Calculated properties

rev-vdW-DF2 run on iridium adatom on Ir(111) with preadsorbed iodine at an areal density of 3.9 I atoms/nm², cell cross-section 1.03 nm^2 finished: shortest bond from adsorbate Ir to surface Ir = 2.50 Å